Computed values

SiHF2* dissociation to SiF2* and H* on Mo/Si-terminated t-MoSi2(110) / harmonic transition-state theory on optB88-vdW//rev-vdW-DF2 (remark: the same calculation in rev-vdW-DF2 missed its lab check on barriers; the saddle has no imaginary mode on a rigid slab; the saddle is mainly another motion than the bond's breaking) / log10 of the forward rate constant in s⁻¹ (200 °C) 10.3 / log10 of the forward rate constant in s⁻¹ (300 °C) 10.8 / log10 of the forward rate constant in s⁻¹ (400 °C) 11.1 / log10 of the backward rate constant in s⁻¹ (300 °C, per site at unit coverages) 9.3
reaction Rh(hfac)(CO)2* → Rh(hfac)(CO)* + CO* on Rh(111) precovered with 5.7 NH per nm², 1.57 nm² cell, hfac: hexafluoroacetylacetonate / harmonic transition-state theory on optB88-vdW//rev-vdW-DF2 (remark: the same calculation in rev-vdW-DF2 missed its lab check on clean surfaces' barriers; may be too fast, as any rise to the separated fragments isn't counted) / log10 of the forward rate constant in s⁻¹ (200 °C) 9.3 / log10 of the forward rate constant in s⁻¹ (300 °C) 10.0 / log10 of the forward rate constant in s⁻¹ (400 °C) 10.5 / log10 of the reaction probability per collision from the gas (300 °C, if the layer doesn't block it) 0.0
reaction SiCl* + H* → HCl* + Si* on Co/Si-terminated CoSi2(110) / harmonic transition-state theory on rev-vdW-DF2 (remark: this method missed its lab check on barriers) / log10 of the forward rate constant in s⁻¹ (200 °C, per site at unit coverages) -5.7 / log10 of the forward rate constant in s⁻¹ (300 °C, per site at unit coverages) -2.3 / log10 of the forward rate constant in s⁻¹ (400 °C, per site at unit coverages) 0.1 / log10 of the backward rate constant in s⁻¹ (300 °C, per site at unit coverages) 9.8
reaction Ir(MeCp)(cod)* → Ir(MeCp)* + cod* on Ir(211), cod: 1,5-cyclooctadiene / harmonic transition-state theory on RPBE//rev-vdW-DF2 (remark: an adsorbate's ring lies on the surface, and has nearly left its metal; DFT didn't follow the whole path; an earlier saddle may be higher) / log10 of the forward rate constant in s⁻¹ (200 °C) 4.9 / log10 of the forward rate constant in s⁻¹ (300 °C) 6.4 / log10 of the forward rate constant in s⁻¹ (400 °C) 7.5
Ru(CH2CHCHCH2)(CO)3(ads) → Ru(CO)3(ads) + CH2CHCHCH2(ads) on H-covered Ru(0001), initial H coverage 10.1 atoms nm⁻², periodic surface cell of 1.59 square nanometres / harmonic transition-state theory on rev-vdW-DF2 (remark: this method missed its lab check on clean surfaces' barriers; a ligand is bound by another atom than usual; the barrier may be too high, as the path starts above the reactants' lowest state; the search may have missed a lower arrangement of the layer; no saddle was found on the path; may be too fast, as any rise to the separated fragments isn't counted) / log10 of the forward rate constant in s⁻¹ (200 °C) 5.2 / log10 of the forward rate constant in s⁻¹ (300 °C) 6.9 / log10 of the forward rate constant in s⁻¹ (400 °C) 8.1
reaction Ni(iPr-amd)2* → Ni(CH3CH(CH2)NC(CH3)NCH(CH3)CH3)(iPr-amd)* + H* on Ni/Si-terminated NiSi(010) (axes b < a < c), iPr-amd: N,N'-diisopropylacetamidinate / harmonic transition-state theory on optB88-vdW//rev-vdW-DF2 (remark: the same calculation in rev-vdW-DF2 missed its lab check on barriers; the surface itself rearranges) / log10 of the forward rate constant in s⁻¹ (200 °C) 0.8 / log10 of the forward rate constant in s⁻¹ (300 °C) 2.8 / log10 of the forward rate constant in s⁻¹ (400 °C) 4.3 / log10 of the backward rate constant in s⁻¹ (300 °C, per site at unit coverages) -9.5 / log10 of the reaction probability per collision from the gas (300 °C) 0.0
EtCp ligand dissociation, Al(CH3CH(CH2)CH3)2(EtCp)* → Al(CH3CH(CH2)CH3)2* + (EtCp)*, on the Al-terminated Ni2Al3(10-11) surface / harmonic transition-state theory on optB88-vdW//rev-vdW-DF2 (remark: the same calculation in rev-vdW-DF2 missed its lab check on barriers; an adsorbate's ring lies on the surface, and has nearly left its metal) / log10 of the forward rate constant in s⁻¹ (200 °C) 10.8 / log10 of the forward rate constant in s⁻¹ (300 °C) 11.2 / log10 of the forward rate constant in s⁻¹ (400 °C) 11.4
reaction Hf(CH3)Cp2* → HfCp2* + CH3* on Si-terminated HfSi(210) (axes b < c < a) / harmonic transition-state theory on RPBE//rev-vdW-DF2 / log10 of the forward rate constant in s⁻¹ (200 °C) 5.3 / log10 of the forward rate constant in s⁻¹ (300 °C) 6.6 / log10 of the forward rate constant in s⁻¹ (400 °C) 7.6 / log10 of the backward rate constant in s⁻¹ (300 °C, per site at unit coverages) 13.1
reaction Ni(Me-amd)2* → Ni(Me-amd)* + Me-amd* on Al/Ni-terminated NiAl(110) precovered with 5.5 C2H5 per nm², 1.64 nm² cell, Me-amd: N,N'-dimethylacetamidinate / harmonic transition-state theory on rev-vdW-DF2 (remark: this method missed its lab check on clean surfaces' barriers; the layer rearranges into a lower form than its reference; the barrier may be far too high, as the path may not begin at the reactant's lowest pose; counts from the reactant's rearranged layer; the top may be too high, as its layer is in a higher form than the reactant's; the search may have missed a lower arrangement of the layer; the barrier may be far too high, as the top wasn't joined to the reactant; getting through the layer probably has a higher barrier; no saddle, as the path falls straight to the products; may be too fast, as any rise to the separated fragments isn't counted) / log10 of the forward rate constant in s⁻¹ (200 °C) -3.3 / log10 of the forward rate constant in s⁻¹ (300 °C) -1.4 / log10 of the forward rate constant in s⁻¹ (400 °C) -0.1
the reaction Al(Me-amd)Cl2* → Al(Me-amd)Cl* + Cl* on Al/Cu-terminated θ-CuAl2(101), Me-amd: N,N'-dimethylacetamidinate / harmonic transition-state theory on RPBE//rev-vdW-DF2 (remark: an earlier saddle may be higher; no saddle was found on the path) / log10 of the forward rate constant in s⁻¹ (200 °C) 13.0 / log10 of the forward rate constant in s⁻¹ (300 °C) 13.1 / log10 of the forward rate constant in s⁻¹ (400 °C) 13.1 / log10 of the backward rate constant in s⁻¹ (300 °C, per site at unit coverages) 12.2 / log10 of the reaction probability per collision from the gas (300 °C) -6.0
the reaction Al(C2H5)3I* → Al(C2H5)3* + I* on Al-terminated D023-ZrAl3(110) / harmonic transition-state theory on RPBE//rev-vdW-DF2 (remark: only an estimate, as no saddle converged) / log10 of the forward rate constant in s⁻¹ (200 °C) 5.2 / log10 of the forward rate constant in s⁻¹ (300 °C) 6.5 / log10 of the forward rate constant in s⁻¹ (400 °C) 7.4 / log10 of the backward rate constant in s⁻¹ (300 °C, per site at unit coverages) 6.0
reaction Al(iPr-amd)Cl* → AlCl* + iPr-amd* on Al/Cu-terminated η2-CuAl(001) (axes b < c < a), iPr-amd: N,N'-diisopropylacetamidinate / harmonic transition-state theory on rev-vdW-DF2 (remark: this method missed its lab check on barriers; DFT didn't follow the whole path) / log10 of the forward rate constant in s⁻¹ (200 °C) -1.2 / log10 of the forward rate constant in s⁻¹ (300 °C) 1.5 / log10 of the forward rate constant in s⁻¹ (400 °C) 3.4 / log10 of the backward rate constant in s⁻¹ (300 °C, per site at unit coverages) 3.4